r²SCAN on r²SCAN+rVV10 geometries run on a-SiO2 functionalized with OH at 4.1 groups/nm², surface O atom (bonded to Si, and to Si of the adsorbate; 0.3 Å below the adsorbate-free surface's top heavy atom; one of 2 alike) beside the adsorbed product of the step O-H* + O-SiMe2(NMe2)* → (O)2SiMe2* + HNMe2 (earlier: SiMe2(NMe2)2 binds at O-H and loses NMe2 as HNMe2), 0.69 nm⁻² coverage (remark: one small patch, and a learned potential made the glass; the surface is metastable, as it has a lower form; the product may have lower forms) finished: Bader charge on O in the ground state = -1.62 e, Bader charge of O with the core hole (hole charge included) = -0.90 e, initial-state ΔBE(O 1s) range across like atoms (max − min) = 0.25 eV